Computed values

2H-BaNiO₃, (11-20) biaxial strain, ε_∥ = +2%, ε_⊥ = 0 by r2SCAN meta-GGA → theoretical energy gap 1.6 eV
InCl₃, 2D form, in the InBr₃ lattice by HSEsol → m_e* 0.69 m_e
Sr₃Sc₂O₇ [I4/mmm] by DFT (PBEsol) (remark: doubtful: the average over energy may be far from the value at the Fermi level itself, and can even change the other way) → density of states within about 0.4 eV of the Fermi energy 0.895 states/eV per atom
CuAlSSe [Pc], P1-ordered, unlike-pair fraction 50% by r2SCAN meta-GGA → enthalpy of formation -0.9 eV per atom
μ-Ta₆Ni₇ by EAM (force field) → V/N 14 Å3/atom
SnSb2O6 [C2/c] by DFT-LDA → V/N 12 Å3/atom
SrCu4Sb4 [I4/m] by DFT (PBEsol) → lowest optical-branch frequency at the BZ center (negative for an imaginary mode) 53.01 cm⁻¹
Rb₂PdH₆ [Fm-3m] by vdW-DF-C09 (remark: doubtful) → hole eff. mass (directional harmonic avg.) 4.629 m_e
Ba3HfTi2O9 [Amm2], -0.75% biaxial strain in the (010) plane by r2SCAN meta-GGA → unit-cell parameter a 11.96 Å, unit-cell parameter b 5.823 Å, unit-cell edge length c 5.787 Å, ρ 6.843 g/cc, ⟨d_NN⟩ 2.104 Å, shortest Hf nearest-neighbour distance 2.046 Å
NbCo₃NiAg [Cm], Cm-ordered, unlike-pair fraction 42% by MACE-MPA-0 (machine-learned potential) → V/N 13 Å3/atom
MnGaSi [Pnma] by HSEsol (remark: doubtful) → hole eff. mass (directional harmonic avg.) 1.095 m_e
VS [Pnma] by DFT-LDA → density of states within about 0.2 eV of the Fermi energy 0.953 states/eV per atom